Simulation summary

A Ga atom (bonded to 5 O; 3.63 Å from the defect) at an O vacancy (charge 0; the missing O was bonded to 2 Ga and 1 Zn; nearest metals Ga at 1.4 Å, Ga at 1.6 Å, Zn at 2.4 Å, Ga at 3.1 Å and Ga at 3.3 Å) in amorphous Ga-Zn oxide (Ga:Zn = 2:1) was studied in r²SCAN (remark: not checked against measurements; a learned potential made the glass; with the core hole its sign may differ), where its initial-state Ga 1s binding-energy shift (relative to its element's mean in the defect-free film) equals -0.22 eV and its initial-state Ga 1s binding-energy shift (relative to the same atom without the defect) equals -0.30 eV.
Within PBEsol at r2SCAN's lattice, a defect pair of B substituting for Mg and Ga substituting for Mg in MgO (magnesium oxide) (defect charge +2, Cs point symmetry) is found to have a mean distance from B to 3 O neighbours (for the defect's B) of 1.413 Å.
An O atom (bonded to 3 Ga at 1.84 to 2.06 Å) in amorphous GaZnO_x (Ga/Zn = 5/1) (quenched sample no. 3, free of defects) was studied in r2SCAN with semicore states (remark: such values missed their lab check; a learned potential made the glass), where its quadrupole coupling C_Q of ¹⁷O equals 5.01 MHz.
Within r²SCAN, a Zn atom (bonded to 4 O; 3.89 Å from the defect) at an O vacancy (charge 0; the missing O was bonded to 4 Zn; nearest metals Zn at 1.6 Å, Zn at 1.7 Å, Zn at 1.8 Å, Zn at 2.0 Å and Zn at 3.4 Å) in amorphous InZnO_x (In/Zn = 1/5) (remark: not checked against measurements; a learned potential made the glass; with the core hole its sign may differ) is found to have an initial-state Zn 1s binding-energy shift (relative to its element's mean in the defect-free film) of -0.01 eV and an initial-state Zn 1s binding-energy shift (relative to the same atom without the defect) of 0.08 eV.
Li diffusion via vacancies in NiSi₂ (nickel disilicide) (space group No. 225) (Si-site substitutional–vacancy pair, vacancy also on the Si site) was studied in optB86b-vdW on r2SCAN geometries (remark: not checked against measurements; may not be converged with the cell's size), where its solute-vacancy binding energy (positive if they attract) equals -0.27 eV.
A surface Mo atom (bonded to O and 10 Mo, and to N of the adsorbate; 1.0 Å below the adsorbate-free surface's top heavy atom) beside intact adsorbed Ti(NMe2)4 on Mo(110) slab with a p(2×1) array of O adatoms in threefold-coordinated hollows (½ monolayer) (surface coverage 0.89 nm⁻²) was studied in r2SCAN on r2SCAN+rVV10 geometries (remark: at best metastable, as a reacted form is lower), where its Bader charge of Mo (ground state) equals 0.56 e and its Bader charge of Mo (with the core hole, counting its charge) equals 0.12 e.
The reaction HF(g) → HF(surface, split or whole) on tetragonal SrTiO₃(001) in a reconstructed, hydroxylated SrO-terminated form with OH shared between two Sr and lattice OH, after adsorption of 1.7 HF nm⁻² (1.21 nm² slab cell) was studied in RPBE//r2SCAN+rVV10 (remark: not checked against measurements), where its mean reaction energy (from zero up to this coverage) equals -1.29 eV and its mean reaction energy (from 0.8 per nm² up to this coverage) equals -1.27 eV.
Within ωB97M-V/SMD//B3LYP-D4, the aqueous oxidation of the Ge-Ge bond of Ge(GeH3)(OH)F-GeH3 (a cluster model of germanium) by H2O2 (3 further explicit waters, etchant at 1 mol/L, multistep oxidation) (remark: this method missed its lab check; ωB97M-V's barriers for Ge and SiGe are far above those from measured etch rates) is found to have a gas-phase electronic part of the Gibbs energy barrier at 25 °C of -11.2 kJ/mol, a continuum solvation part of the Gibbs energy barrier at 25 °C of 69.7 kJ/mol, a zero-point part of the Gibbs energy barrier at 25 °C of 3.0 kJ/mol, a thermal enthalpy part of the Gibbs energy barrier at 25 °C of -2.6 kJ/mol and an entropic (-TΔS) part of the Gibbs energy barrier at 25 °C of 60.2 kJ/mol.
Al on In's site next to Mo on In's site in bixbyite In2O3 (space group Ia-3) (charge +2, spin 1/2, on the In site with 6 O at a mean 2.18 Å and the In site with 6 O at a mean 2.19 Å, about C1 symmetry, nucleus: In with 6 O at 2.15 to 2.42 Å, 3.43 Å from the atom with the most spin) was studied in DD-PBE0 on HSE06 geometries, where its quadrupole coupling eQVzz/h of ¹¹⁵In equals 217 MHz and its net spin on the atom (in its Voronoi cell) equals 0.002 electrons.
Within r²SCAN, interstitial O at the coincidence interface of Pnma NiSi(010) with Ta-terminated WC-type TaN(0001) (areal solute density 1/1.42 nm⁻², commensurate 5:19 surface cells, θ = 7.4°, ε(TaN) = 3.5%, -3%) (remark: not checked against measurements; an idealized interface, with no sites tried inside the TaN; the host has moments that may be an artifact; the conductor would break within itself first) is found to have a free-surface segregation energy from its most stable form, which pushes one Ni off its site into an interstice, in bulk NiSi (negative if bound) (solute on the TaN fracture surface) of -5.62 eV.
Within rev-vdW-DF2, the band of the S-H stretch of hydrogen-bonded SH2 bonded to Zn (one mode per cell) at the reacting site before the step S-H* + SiMe3(NMe2) → S-SiMe3* + HNMe2 on ZnS(110) (B3 structure) with a partially dissociated H₂S layer (1:1 with surface Zn, one-third present as SH + H) (1.2 nm² per periodic cell) (remark: not checked against measurements) is found to have an infrared intensity (per cell, field normal to the surface) of 35 km/mol.
Within PBE0-D3(BJ)/SMD//B3LYP-D4 with 12 explicit outer waters, the aqueous half-reaction [WF5(H2O)] + e⁻ ⇌ [WF5(H2O)]⁻ (remark: the method's mean absolute error on like measurements is 0.19 V; a species often fell apart among outer waters) is found to have a standard reduction potential vs SHE of -0.15 V.
Within r2SCAN ΔSCF on r2SCAN+rVV10 geometries, an I atom (bonded to Si of the surface) of reacted TiI4 (split into ClI3Ti (with Cl from the slab, with no bond to the surface) and I (on Si)) on Si(100)-(2×1), with one Cl on each dimer atom (coverage 0.85 per nm²) (remark: not checked against measurements; other products may be lower) is found to have a core-level I 3d5/2 binding-energy shift (relative to I bonded to Ti in gaseous titanium tetraiodide) of -1.14 eV, an initial-state part of the I 3d5/2 shift (relative to I bonded to Ti in gaseous titanium tetraiodide) of 0.19 eV and a final-state (screening) part of the I 3d5/2 shift (relative to I bonded to Ti in gaseous titanium tetraiodide) of -1.33 eV.
N₂ adsorbed on aminated monoclinic HfO₂(001), with 3.8 bridging NH₂ and 3.8 bridging OH per nm² (associative (non-dissociative) adsorption at 0.95 nm⁻²) was studied in r2SCAN+rVV10 (remark: the surface is metastable, as it has a lower form), where its net Bader charge on the adsorbate equals -0.02 e and its vacuum level shift on adsorption equals -0.10 eV.
Within DD-r2SCAN, a defect pair of Hf substituting for Ga and a vacant Ga site in beta-gallium oxide (Ga sites with 4 O ligands, mean bond length 1.84 Å, and 4 O ligands, mean bond length 1.84 Å, net spin moment 1 μB when the charge is -1 and 0 μB when it is -2, metastable geometry at charge -2) (remark: it has rearranged away from the named sites; one charge is never the lowest (negative U)) is found to have a transition level above valence band (-1/-2) of 3.04 eV and a transition level below conduction band (-1/-2) of 2.50 eV.
Within rev-vdW-DF2, CH3CH2OH adsorbed on Rh(111) precovered with 1.9 (MeCp) per nm² (1.57 nm² cell) (remark: this method missed its lab check on clean surfaces) is found to have an adsorption energy (negative if bound) of -0.63 eV.
Within HSE06 ΔSCF on r2SCAN geometries, an O atom (neighbours Ga at 1.89 Å (which has 4 O), Ga at 1.95 Å (5 O), Ga at 2.13 Å (5 O), In at 2.64 Å (6 O); 1.8 Å from the defect) at an O vacancy (charge +2; the missing O was bonded to 3 Ga; nearest metals Ga at 1.9 Å, Ga at 1.9 Å, Ga at 2.0 Å, Ga at 3.5 Å and Ga at 3.6 Å) in amorphous InGaO_x (In/Ga = 1/5) (remark: not checked against measurements; a learned potential made the glass; without the cell's charged background, about 0.2 eV higher per unit of positive charge) is found to have a core-level O 1s binding-energy shift (relative to its element's mean in the defect-free film) of 0.37 eV.
Within rev-vdW-DF2 on r2SCAN+rVV10 geometries, a single Ca atom adsorbed on a free-standing 1H-MoS₂ monolayer containing one substitutional Re at one Mo site (remark: the same calculation in r2SCAN+rVV10 missed its lab check) is found to have a binding energy (at its deepest site, against the free atom, positive if bound) of 1.69 eV, an energy relative to the free atom (at the transition state for passing through) of 3.97 eV, an energy relative to an adatom on the pristine sheet (at its deepest site) of -0.33 eV and an energy relative to an adatom on the pristine sheet (at the transition state for passing through) of 5.32 eV.
Within ωB97M-V/SMD//B3LYP-D4 with no outer waters, [MoO₂(C₂HO₄)₂(C₂O₄)]²⁻(aq) (distorted octahedral, singlet, ligand bound by 4 carboxyl O, protonated at carboxyl O ×2; ligand, in any protonation state: oxalate) is found to have a lowest Wiberg bond order from Mo to the ligand's carboxyl O of 0.24, a highest Wiberg bond order from Mo to the ligand's carboxyl O of 0.50, a lowest Wiberg bond order from Mo to oxo of 1.78 and a highest Wiberg bond order from Mo to oxo of 1.82.
the surface reaction HCHO(a) → CH₂(a) + O(a) on the N termination of ε-TaN(101̄1) was studied in RPBE//rev-vdW-DF2 (remark: not checked against measurements), where its reaction energy (each species adsorbed separately) equals -1.42 eV.
the Ba₅Hf₄O₁₃ member of the Ruddlesden-Popper homologous series (stress-free, space group Ccce, the ideal Ruddlesden-Popper cell's axes a ≤ b, single domain at 0 K and fixed strain) was studied in LDA (remark: its symmetry isn't settled), where its mean static permittivity equals 36.5, its static permittivity along a equals 41.0, its static permittivity along b equals 41.0 and its static permittivity along c equals 27.6.
Within r²SCAN, an O atom (bonded to 1 In, 1 Ga and 1 Zn; 3.43 Å from the defect) at an O vacancy (charge 0; the missing O was bonded to 1 In and 2 Ga; nearest metals In at 1.3 Å, Ga at 1.8 Å, Ga at 2.4 Å, In at 3.3 Å and Zn at 3.5 Å) in a-In–Ga–Zn–O with cation ratio In:Ga:Zn = 2:3:1 (remark: such values missed their lab check; a learned potential made the glass) is found to have a quadrupole coupling C_Q of ¹⁷O of 4.59 MHz and a field-gradient asymmetry η of 0.11.
InAlP₂ in the P-4m2 structure with 12.5% C occupancy of the Al sublattice (1.4×10²¹ cm⁻³) (ordered alloy, periodic neutral dopants, undoped r2SCAN lattice, site symmetry m, no SOC) was studied in TASK on r2SCAN geometries (remark: not checked against measurements; another form is close in energy, and other methods may prefer it), where its energy of the conduction valley at 0.21 of the way from Γ to Z relative to the band edge (undoped host) equals 0.113 eV, its change on doping in the energy of the conduction valley at 0.21 of the way from Γ to Z relative to the band edge equals -0.129 eV, its energy of the conduction valley at R relative to the band edge (undoped host) equals 0.117 eV and its change on doping in the energy of the conduction valley at R relative to the band edge equals -0.343 eV.
He migration by the interstitial mechanism in rutile SnO2 (space group P42/mnm) (path: the lowest for long-range travel along one line, charge 0) was studied in r²SCAN (remark: not checked against measurements), where its lowest principal value of the saddle's elastic dipole less the ground state's orientation average (positive if it expands the crystal) equals 0.2 eV, its middle principal value of the saddle's elastic dipole less the ground state's orientation average (positive if it expands the crystal) equals 0.9 eV and its highest principal value of the saddle's elastic dipole less the ground state's orientation average (positive if it expands the crystal) equals 0.9 eV.
An O atom (bonded to 3 In and 1 Ga; 2.74 Å from the defect) at interstitial H (charge -1; as a hydroxyl; nearest metals Ga at 2.3 Å, Ga at 2.4 Å, In at 2.8 Å, In at 3.0 Å and In at 3.1 Å) in amorphous InGaO_x (In/Ga = 3/1) was studied in r²SCAN (remark: such values missed their lab check; a learned potential made the glass; it may ionize in a larger cell; metals trap two of the electrons, and in HSE06 such forms are almost never as stable as charge +1), where its quadrupole coupling C_Q of ¹⁷O equals 3.43 MHz and its field-gradient asymmetry η equals 0.18.
Within r²SCAN, an additional N atom in a-Ru₃₇Ta₃₇N₂₆ (in one cell, at the highest saddle of the easiest endless path, with nearby atoms Ru 1.90, Ru 1.90, Ru 2.13, Ta 2.15, Ta 2.46 Å away, without zero-point energy) (remark: not checked against measurements; exchange with the host's own atoms wasn't searched, and may be easier; for H in metallic glasses such barriers are mostly above the measured ones; a learned potential made the glass) is found to have an activation energy of permeation (per atom, from N2 gas) of 0.85 eV and an activation energy of diffusion of 1.91 eV.
Within LDA on r2SCAN+rVV10 geometries, a wurtzite Al₀.₆₇Sc₀.₃₃N(0001) film sandwiched between two Pt(111) electrodes under short-circuit boundary conditions (8 cation planes thick, ordered alloy with zigzag chains of the rarer cation, fcc Pt strained to fit the film, abrupt single-domain model, with Sc in place of all the outermost cations at its top interface, polarized toward the top interface) (remark: not checked against measurements; a band edge may be pinned at the Fermi level) is found to have a shift of the top interface's electron barrier from the stoichiometric interface's of 0.76 eV.
Within HSE06 on r2SCAN geometries, bulk SiGe (F-43m) in which 1.56% of the germanium sites are occupied by sulfur (impurity density 3.7×10²⁰ cm⁻³) (ordered alloy, neutral dopants in a periodic supercell, undoped r2SCAN lattice parameters, -43m site symmetry, without SOC) (remark: not checked against measurements) is found to have a calculated band gap of the undoped host of 1.092 eV.
Within r²SCAN, Ca substituting for Ti in TiN (titanium nitride) (space group No. 225) is found to have a Bader charge of Ca of 1.30 e, a magnetic moment of Ca of 0 μB, a relaxation volume of 6.9 Å³ and a shortest Ca-N distance of 2.23 Å.
Within r2SCAN ΔSCF on r2SCAN+rVV10 geometries, an N atom (in a molecule with no bond to the surface; bonded to 3 H; accepting an H bond from O, donating an H bond to O) of intact adsorbed NH3 on α-cristobalite SiO2(101) with 2.4 OSiMe3 and 2.4 OH per nm² (coverage 0.61 per nm²) (remark: not checked against measurements; one of several forms of this termination) is found to have a core-level N 1s binding-energy shift (relative to N bonded to 3 H in gaseous NH3) of -1.06 eV, an initial-state part of the N 1s shift (relative to N bonded to 3 H in gaseous NH3) of 0.46 eV and a final-state (screening) part of the N 1s shift (relative to N bonded to 3 H in gaseous NH3) of -1.52 eV.
Within PBEsol ΔSCF on r2SCAN geometries, a defect pair of Ca substituting for Al and Hf substituting for Al in α-alumina (charge -2, atom: O with 2 Al at 1.82 Å, 1 Ca at 2.08 Å and 1 Hf at 2.09 Å, 2.1 Å from the defect) (remark: such values missed their lab check) is found to have a core-level O 1s binding-energy shift (relative to the perfect crystal) of -1.90 eV.
Nb substituting for vanadium in VN (vanadium nitride) (space group No. 187) was studied in PBEsol on r2SCAN geometries (remark: not checked against measurements), where its solution energy (against bulk Nb and bulk V) equals 0.72 eV.